Calculated properties

Calculations on Ni-doped antipolar orthorhombic Pbca ZrO₂ with 6.25% Ni on the cation sites and 3.12% charge-compensating O vacancies on the O sites (fully relaxed, single Zr₃₀Ni₂O₆₂ SQS) with r2SCAN+rVV10 yield an effective coordination number of Ni of 4.9, a mean bond length of Ni of 2.062 Å, an effective coordination number of Zr of 6.7, a mean bond length of Zr of 2.141 Å, an effective coordination number of O of 3.4 and a mean bond length of O of 2.136 Å.